Calculated properties

Mn3NaO6(010) slab [C2/m], t_film = 16.9 Å
functional: r²SCAN
vacuum work function: 4.23 eV

ZnGaAsS [R3m], (11-20) surface, 9.8 Å film
functional: r²SCAN
theoretical band-gap energy: 1.96 eV

AgGa3PdRhY3 [P-6]
functional: rVV10
remark: doubtful: it includes the strain energy of another functional's geometry
ΔE_mix vs. P-62m Y3RhPd2Ga3 and P-62m Y3RhAg2Ga3: -2.222 meV atom⁻¹

ordered ZnS0.75Se0.25 [P6_3mc], Te_{Se} defect, 1/6 substitution
functional: r2SCAN+rVV10
energy of substitution: 1.01 eV

baddeleyite titania, Y_{Ti} defect, 1/8 substitution
functional: HSE06
theoretical highest occupied to lowest unoccupied eigenvalue gap: 0.000 eV

Sr2Zn2GeSn [P-6m2]
functional: PBEsol
frequency of the lowest Γ-point optical mode (negative values denote imaginary frequencies): 53.76 cm-1

Al2CuRu2 [P4/m]
functional: LDA
remark: doubtful: it includes the strain energy of another functional's geometry
E_f: -0.38 eV per atom

Nb5Ti [Cmmm]
functional: HSE06
remark: doubtful: it includes the strain energy of another functional's geometry
E_f: 0.03 eV per atom

aluminum diboride (AlB2) [P6/mmm], O_{B} defect, dopant: O, 2.08%
functional: PBEsol
average DOS within approximately ±0.4 eV of the Fermi level: 0.129 states/eV per atom

RuTlOCl4 [C2/m], sheet, 1 layer
functional: optPBE-vdW
remark: doubtful
vacuum work function: 6.77 eV

YScInN3 [C2]
functional: r²SCAN
a-axis length: 5.737 angstrom
unit cell dimension b: 9.994 angstrom
cell parameter along the c axis: 5.723 angstrom

Co4Fe2Mn2Pd [C2/m]
functional: PBEsol
remark: doubtful
total magnetic moment per atom: 0.54 μ_B/atom

ordered Ga0.75Al0.25P0.25As0.75 [Pmm2], Ga_{P}× defect, supercell size: 32 atoms
functional: DSH
remark: doubtful
total spin magnetic moment of the cell: 0.250 μ_B
largest local magnetic moment (spin contribution): 0.045 μ_B

As2Bi4La3Te2Y5 [Cm]
functional: r²SCAN
average DOS within approximately ±0.4 eV of the Fermi level: 0.319 states/eV per atom
ΔE_mix vs. P2/m La4Bi2AsTe and P2/m Y4Bi2AsTe: 22.97 meV atom⁻¹

Co2MgZr(110) slab [Fm-3m], t_film = 6.5 Å
functional: LDA
theoretical band-gap energy: 0.00 eV

Al4C4SiV7 [Aem2], distant dopant pair
functional: SOGGA11
remark: doubtful: it includes the strain energy of another functional's geometry
pairwise interaction energy ΔE_int (positive = repulsive): -0.098 eV